crystal & case & theory & remark & result \\
\hline
NH2/NH3-terminated GaN(0001) (3:1, one ligand on every top Ga) after HF adsorption at 1.9 nm⁻² & reaction HF(g) → HF(surface, split or whole), cell area 1.05 nm² & (RPA+rSE)@PBEsol//r2SCAN+rVV10 & not checked against measurements; the polar slab has an unscreened field & mean reaction energy (from zero up to this coverage) -1.54 eV \\
F-covered Si(111) at 7.8 F atoms/nm², starting from the clean (2×2) reconstruction with adatoms and rest atoms & reaction 1/2 F2(g) → F(surface), cell area 1.53 nm² & HSE06//r2SCAN+rVV10 & r2SCAN+rVV10 missed its lab check on metals; a rebuilt layer, which a real surface needn't reach & mean reaction energy (from zero up to this coverage) -4.66 eV; mean reaction energy (from 5.2 per nm² up to this coverage) -4.50 eV \\
H-saturated 4H-SiC(000-1) (one H on each topmost C) after 2.0 HF/nm² of adsorption & reaction HF(g) → HF(surface, split or whole), cell area 0.98 nm² & rev-vdW-DF2//r2SCAN+rVV10 & r2SCAN+rVV10 missed its lab check on metals; a rebuilt layer, which a real surface needn't reach; on the hexagonally stacked one of this polytype's two terraces & mean reaction energy (from zero up to this coverage) -0.79 eV; mean reaction energy (from 1.0 per nm² up to this coverage) -0.77 eV \\